monoclinic Mo3ReS9TeW [Cm, no. 8]
functional: rVV10
E_f: -0.74 eV/atom

hexagonal PtTe2 [P63mc, no. 186]
functional: HSE06+D3(BJ)
remark: doubtful: it includes the strain energy of another functional's geometry
E_f: -0.45 eV/atom
expt.: PtTe2 (P-3m1): formation enthalpy = -14 kcal/mol (298 K)

Cd2AgInS4 [Cm]
functional: rVV10
remark: doubtful: it includes the strain energy of another functional's geometry
E_f: -0.60 eV/atom

hexagonal Sc3Sn2Zn4 [P-62m, no. 189]
functional: DFT-r2SCAN
E_f: -0.48 eV/atom

cubic Fe3Ga4Mn4Ni4Ru [P-43m, no. 215]
functional: DFT-r2SCAN
E_f: -0.21 eV/atom

monoclinic Cu3InO6Sc2 [C2/m, no. 12]
functional: LAK
remark: doubtful: it includes the strain energy of another functional's geometry
E_f: -2.30 eV/atom

NaHgSe [C2/m]
functional: DFT-PBEsol
remark: doubtful: it relaxed to a cell whose proportions differ from the given one's by over 8%
E_f: -0.56 eV/atom

orthorhombic Cs2Te3 [Cmc21, no. 36]
functional: PET-OMAD-S+D3(BJ) (machine-learned potential)
E_f: -0.76 eV/atom

monoclinic Au3Hg4Mg2 [C2/m, no. 12]
functional: DFT-PBEsol
E_f: -0.21 eV/atom

orthorhombic Hf2Si2TaW [Pmn21, no. 31]
functional: MACE-MPA-0 (machine-learned potential)
E_f: -0.68 eV/atom

Mg3Ag2Ga4Al2 [P-3m1]
functional: DFT (LDA)
remark: doubtful: it includes the strain energy of another functional's geometry
E_f: -0.11 eV/atom

hexagonal CaGeZn [P-6m2, no. 187]
functional: vdW-DF3-opt2
remark: doubtful: it includes the strain energy of another functional's geometry
E_f: -0.56 eV/atom

Al4P3N [Pm-3m]
functional: LAK
E_f: -0.14 eV/atom

Sc3Sb2Te [C2/m]
functional: r²SCAN-L
remark: doubtful: it includes the strain energy of another functional's geometry
E_f: -1.14 eV/atom

Mn3FeC4 [Pmm2]
functional: DFT (LDA)
remark: doubtful: it includes the strain energy of another functional's geometry
E_f: 0.31 eV/atom

hexagonal AgAlY [P-6m2, no. 187]
functional: MACE-MPA-0 (machine-learned potential)
E_f: -0.43 eV/atom